## Ti2Br3Cl5 (P1)
HSE06 results
remark: doubtful: it includes the strain energy of another functional's geometry
energy of mixing ΔE$_{mix}$ (reference states: TiCl$_4$ and TiBr$_4$, both in space group P2/c): 2.108 meV per atom

## TiBr$_2$Cl$_2$ (P2)
PET-MAD-S 1.6+D3(BJ) (machine-learned potential) results
energy of mixing ΔE$_{mix}$ (reference states: TiCl$_4$ and TiBr$_4$, both in space group P2/c): -0.779 meV per atom